DFT results

Formula; Symmetry; Theory; Result
C26H16N6; P-1, No. 2; r2SCAN+rVV10; "shear modulus 4.2 GPa; elastic modulus 11.4 GPa; Poisson's ratio ν 0.34; density ρ 1.36 g/cm³; modulus of hydrostatic compression 11.3 GPa; universal anisotropy index A^U 8.5"
U6Ni; I4/mcm, No. 140; DFT-r2SCAN; "average QTAIM atomic volume of U 20.1 Å3; average QTAIM atomic volume of Ni 13.6 Å3"
V6P2N; C2/m, No. 12; DFT-r2SCAN; "C11 301 GPa; C12 175 GPa; C13 175 GPa; C22 339 GPa; C23 136 GPa; C33 438 GPa"
ScCoSn; P-62m, No. 189; DFT-r2SCAN; ΔE_f -0.43 eV/atom
CsLi2BS3; Pnma, No. 62; DFT-r2SCAN; "principal EFG component V_zz at the Cs site 5.83 ×10²¹ V/m²; (V_xx − V_yy)/V_zz at the Cs site 0.54; Cs quadrupolar coupling constant C_Q (absolute value) 0.483 MHz; highest nuclear quadrupole resonance frequency of cesium 0.100 MHz; principal EFG component V_zz at the Li site 0.10 ×10²¹ V/m²; (V_xx − V_yy)/V_zz at the Li site 0.99"
SrNiPdBi2; P2_1/m, No. 11; DFT-r2SCAN; "average partial charge on strontium by Bader partitioning 1.42 e; average partial charge on nickel by Bader partitioning -0.37 e; average partial charge on palladium by Bader partitioning -0.60 e; average partial charge on bismuth by Bader partitioning -0.22 e"
SrTbCuS3; Cmcm, No. 63; r2SCAN shifted to the HSE06 gap; "refractive index for 589 nm light polarised parallel to the a-axis 2.60; n (E ∥ b, λ = 589 nm) 2.50; refractive index at 589 nm for light polarized along c 2.59"
Ba2AgZn4Al3; P-4m2, No. 115; DFT-r2SCAN; "average QTAIM atomic volume of Ba 26.6 Å3; average QTAIM atomic volume of Ag 23.7 Å3; average QTAIM atomic volume of Zn 23.0 Å3; average QTAIM atomic volume of Al 19.5 Å3"
CaCu3Ir4O12; Im-3, No. 204; DFT-r2SCAN; "plasma energy 1.65 eV; rms electron group velocity at E_F 1.78 ×10⁵ m/s; product of resistivity and mean free path 35.5 ×10⁻¹⁶ Ω m²; spin polarisation of the current -92 %"
SrB2O4; Pbcn, No. 60; DFT-r2SCAN; "effective mass of electrons along the crystallographic c axis 0.39 m_0; electron effective mass along [010] 0.60 m_0; electron mass parallel to the a-axis 0.67 m_0"
Cu3V2F12·12H2O; P-1, No. 2; r2SCAN+U; Weiss temperature θ_W -3.5 K
K2AsS3; C2/m, No. 12; r2SCAN+rVV10; computed VBM–CBM gap 2.32 eV
CrRh3; Pm-3m; DFT-r2SCAN; "volume scaling exponent of the magnetic moment 1.18; modulus of hydrostatic compression 241 GPa"
Ca2CeThP4; P2/m; r2SCAN+rVV10; "n(P 3p) per atom summed over filled states 4.1; occupied P 3p band center relative to the valence band maximum -1.29 eV"
K3NaO(NO2)2; Immm, No. 71; r2SCAN shifted to the HSE06 gap; "computed optical absorption onset relative to E_g 0.00 eV; direct-transition absorption onset at α = 10 × 10⁴ cm⁻¹ 5.78 eV; direct-transition absorption coefficient α(589 nm) 1.1 per μm; ideal PCE at 0.5 μm absorber thickness (direct transitions only) 12.9 %"
Sr2IrGa; R3m; r2SCAN+rVV10; "real relative permittivity (n² − k²) at 633 nm 0.20; imaginary part of the dielectric constant at a wavelength of 633 nm 10"
Sc2Pt2In3Ga; Cm, No. 8; DFT-r2SCAN; "real relative permittivity (n² − k²) at 633 nm -0.31; imaginary part of the dielectric constant at a wavelength of 633 nm 20"
ScNi2In; P6_3/mmc, No. 194; DFT-r2SCAN; "reflectance at a wavelength of 450 nm 44 %; reflectance at a wavelength of 550 nm 45 %; reflectance at a wavelength of 633 nm 48 %; reflectance at a wavelength of 650 nm 49 %"
IrPd3Sn4; Pm; DFT-r2SCAN; "partial DOS of Ir 5d states at E_F per eV and Ir atom 0.38; partial DOS of Pd 4d states at E_F per eV and Pd atom 0.14; partial DOS of Sn 5s states at E_F per eV and Sn atom 0.056; partial DOS of Sn 5p states at E_F per eV and Sn atom 0.22"
LaMgRh2; P4/mmm; DFT-r2SCAN; density of states at the Fermi level 0.31 per eV per atom
CrNb3Se6; P6_322, No. 182; DFT-r2SCAN; site-projected magnetic moment of Cr 3.10 Bohr magnetons
PuP2IO8; C2/m, No. 12; r2SCAN+U; "P–O nearest-neighbor distance 1.52 Å; I–O nearest-neighbor distance 2.08 Å; Pu–O nearest-neighbor distance 2.22 Å"
Ca3CuAg; P2_1/m, No. 11; DFT-r2SCAN; "spectral width of the indefinite-permittivity range 0.00 eV; mean imaginary part of the interband dielectric function from 800 to 2500 nm 35"
Ba2RhSbN; P4/mmm, No. 123; r2SCAN+rVV10; "dip position in the reflection spectrum 460 nm; dip reflectance 35 %"
Zr3CoN; Cmcm, No. 63; DFT-r2SCAN; "average partial charge on zirconium by Bader partitioning 1.33 e; average partial charge on cobalt by Bader partitioning -2.07 e; average partial charge on nitrogen by Bader partitioning -1.93 e"
Sc6AsP2S3; C2/m, No. 12; DFT-r2SCAN; "C11 216 GPa; C12 39.0 GPa; C13 41.3 GPa; C22 189 GPa; C23 73.5 GPa; C33 183 GPa"
SrMg4AgIn2; R-3m, No. 166; DFT-r2SCAN; "Mg–Ag nearest-neighbor distance 2.66 Å; Mg–In nearest-neighbor distance 2.84 Å; Sr–Mg nearest-neighbor distance 3.51 Å"
Fe2IrO6; Pnnm, No. 58; DFT-HSE06; computed lowest direct bandgap 1.59 eV
MgSb2F12; P-1, No. 2; r2SCAN+rVV10; average electron effective mass 0.80 m_0
Ca6MnN5; P6_3/mcm, No. 193; DFT-r2SCAN; "electron mass m* in the basal (ab) plane 2.5 m_0; effective mass of electrons along the crystallographic c axis 9.6 m_0"
Li3UNp2S6; C2/m; DFT-r2SCAN; ΔE_f -1.84 eV/atom
Y3Fe; Cmcm, No. 63; DFT-r2SCAN; "average QTAIM atomic volume of Y 24.8 Å3; average QTAIM atomic volume of Fe 34.8 Å3"